Calculations on a P dopant on an O site (P$_\text{O}$) in wurtzite beryllia (uncharged, spin magnetic moment 1 μ$_{B}$) with HSE06 (remark: its small supercell probably lowers the symmetry; from a small supercell, whose images affect the defect strongly) yield a 4th shortest P–Be interatomic distance of 2.01 Å and a P–Be stretching force constant for the 4th nearest Be atom of 7.0 eV/Å².